Computed values

Crystal, Space group, System, Functional, Result
Tc4Os3Al, C2/m, treated as non-magnetic, r2SCAN meta-GGA, density 14.54 g/cm³; cohesive energy 6.74 eV/atom; states at Fermi level 0.639 per eV per atom
Ti9Co8Sn3C6, P4/mmm, -, r2SCAN meta-GGA, formation energy -0.59 eV/atom
ordered In0.5Ga0.5VO3, Cm, -, r2SCAN+U, largest atomic moment 1.53 μB; magnetisation 0.20 T; lead of parallel spins over the best other order -17 meV per magnetic atom
BaHgGe2O6, P-1, -, r2SCAN meta-GGA, density 6.32 g/cm³; energy above competing phases 44 meV/atom; cohesive energy 4.58 eV/atom